Within r2SCAN+rVV10, the reaction Si-O + HBr → Si-Br + H-O of one molecule with one Si-O bond in amorphous SiOCN network in which 11% of the atoms are hydrogen (simulation cell Si40O40N18C10H14) (at one 1.62 Å bond picked as typical, with the attacked Si bonded to 3 O and 1 N, and the leaving O to 2 Si at an angle of 120° to the bond) (remark: the glass is a bond-switching model) is found to have a zero-point correction to the energy of the molecule beside the bond before it reacts (relative to the free gas and the empty glass) of 0.05 eV. Within r2SCAN+rVV10, the reaction Ge-Se + NH3 → Ge-NH2 + H-Se of one molecule with one Ge-Se bond in a-GeSe2 (at one 2.37 Å bond picked for a low transition state, with the attacked Ge bonded to 4 Se, and the leaving Se to 2 Ge at an angle of 101° to the bond) (remark: a learned potential made the glass) is found to have a zero-point correction to the energy of the molecule beside the bond before it reacts (relative to the free gas and the empty glass) of 0.11 eV and a zero-point correction to the reaction energy (from the free gas and the empty glass) of -0.03 eV. Within r2SCAN+rVV10, the reaction Si-H + NH3 → Si-NH2 + H2 of one molecule with one Si-H bond in amorphous Si:H at 10 at.% H concentration (cell composition H12Si108) (at one 1.5 Å bond picked as typical, with the attacked Si bonded to H at 1.50, Si at 2.33, Si at 2.35 and Si at 2.48 Å, and the leaving H to 1 Si) (remark: a learned potential made the glass; other bonds change too; some cells of the glass have a lower form; the molecule is no longer intact at the start) is found to have a zero-point correction to the energy of the molecule beside the bond before it reacts (relative to the free gas and the empty glass) of 0.13 eV. Within r2SCAN+rVV10, the reaction Ge-S + HCl → Ge-Cl + H-S of one molecule with one Ge-S bond in amorphous GeS2 (at one 2.34 Å bond picked for a low transition state, with the attacked Ge bonded to 2 S, and the leaving S to 2 Ge at an angle of 83° to the bond) (remark: a learned potential made the glass) is found to have a zero-point correction to the energy of the molecule beside the bond before it reacts (relative to the free gas and the empty glass) of 0.04 eV, a zero-point correction to the transition-state energy (relative to the free gas and the empty glass) of -0.03 eV and a zero-point correction to the reaction energy (from the free gas and the empty glass) of 0.06 eV. Within r2SCAN+rVV10, the reaction Si-Si + H2 → Si-H + H-Si of one molecule with one Si-Si bond in SiOₓ (amorphous, x = 1.75, cell formula Si40O70) (at one 2.37 Å bond picked for a low transition state and for a low product, with the attacked Si bonded to 3 O and 1 Si, and the leaving Si to 3 O and 1 Si at angles of 107°, 110° and 112° to the bond) (remark: the glass is a bond-switching model) is found to have a zero-point correction to the energy of the molecule beside the bond before it reacts (relative to the free gas and the empty glass) of 0.05 eV and a zero-point correction to the reaction energy (from the free gas and the empty glass) of 0.24 eV. The reaction Ga-O + H2O → Ga-OH + H-O of one molecule with one Ga-O bond in a-InGaZnO4 (at one 1.84 Å bond picked as typical, with the attacked Ga bonded to 4 O, and the leaving O to 2 Ga and 1 Zn at angles of 115° and 122° to the bond) was studied in r2SCAN+rVV10 (remark: a learned potential made the glass; other bonds change too), where its zero-point correction to the energy of the molecule beside the bond before it reacts (relative to the free gas and the empty glass) equals 0.08 eV. The reaction Ta-O + HBr → Ta-Br + H-O of one molecule with one Ta-O bond in a-Ta2O5 (at one 1.9 Å bond picked for a low transition state and for a low product, with the attacked Ta bonded to 5 O, and the leaving O to 2 Ta at an angle of 147° to the bond) was studied in r2SCAN+rVV10 (remark: a learned potential made the glass), where its zero-point correction to the energy of the molecule beside the bond before it reacts (relative to the free gas and the empty glass) equals 0.07 eV. The reaction Si-O + NH3 → Si-NH2 + H-O of one molecule with one Si-O bond in a-La2Si2O7 (at one 1.61 Å bond picked as typical, with the attacked Si bonded to 4 O, and the leaving O to 1 Si and 2 La at angles of 95° and 139° to the bond) was studied in r2SCAN+rVV10 (remark: a learned potential made the glass; other bonds change too), where its zero-point correction to the energy of the molecule beside the bond before it reacts (relative to the free gas and the empty glass) equals 0.16 eV.